{"formula": "CoNiGeSi", "sg": "Pmn21", "xc": "SevenNet-0 (machine-learned potential)", "remark": "without LO-TO splitting", "highest-frequency Γ mode without LO–TO splitting [1/cm]": 348}
{"formula": "Ge3N4", "sg": "I-43d", "case": "-1.5% biaxial strain in the (110) plane", "xc": "MACE-MPA-0 (machine-learned potential)", "atomic volume [Å³/atom]": 12}
{"formula": "GaAl3N4", "sg": "P-43m", "case": "-1.6% biaxial strain in the (001) plane", "xc": "PBEsol", "density [g/cm³]": 4.073, "average nearest-neighbor distance ⟨dNN⟩ [Å]": 1.892, "shortest Al–neighbor distance in the first coordination shell [Å]": 1.886, "maximum distance from Al to its first-shell neighbors [Å]": 1.886, "strain component in the direction normal to (001) [%]": 1.697}
{"formula": "Ga2AlN3", "sg": "P3m1", "xc": "rVV10", "atomic volume [Å³/atom]": 12}
{"formula": "Ge2SnC3", "sg": "P3m1", "xc": "MACE-MPA-0 (machine-learned potential)", "frequency of the lowest Γ-point optical mode (negative values denote imaginary frequencies) [1/cm]": 88.67}
{"formula": "Ni3PdGe4", "sg": "Pm", "xc": "PBE", "computed band gap [eV]": 0.0}
{"formula": "ordered AgTa0.5Nb0.5O3", "sg": "R3", "xc": "MACE-MPA-0 (machine-learned potential)", "elastic tensor component C44 [GPa]": 29.72, "isotropic Poisson ratio (VRH)": 0.357, "polycrystalline longitudinal elastic wave velocity vl [km s⁻¹]": 4.788, "transverse acoustic velocity vT in polycrystalline form [km s⁻¹]": 2.261, "Debye temperature (elastic) [K]": 324.8}
{"formula": "In2NP", "sg": "P-4m2", "xc": "LDA", "G_VRH [GPa]": 37.44, "VRH-averaged elastic modulus E [GPa]": 99.70, "elastic tensor component C11 [GPa]": 160.9, "elastic tensor component C12 [GPa]": 61.59, "elastic tensor component C13 [GPa]": 82.57, "elastic tensor component C33 [GPa]": 115.7}